{"compound": "As replacing Al near the interface between an Al2O3 overlayer and cation-terminated In0.5Ga0.5As(001)", "system": "5.8 Å into the amorphous Al2O3 from interface 1, the upper cation-terminated (001) face of In0.5Ga0.5As against Al2O3, at a site bonded to 5 O", "method": "TASK", "remark": "one site in one model; one charge is only metastable; includes a wider rearrangement of the stack; not converged with the cell's size; the same calculation in HSE06 missed its lab check", "transition level above valence band of In0.5Ga0.5As (+2/0) [eV]": -0.22, "transition level above valence band of In0.5Ga0.5As (+1/0) [eV]": -1.51}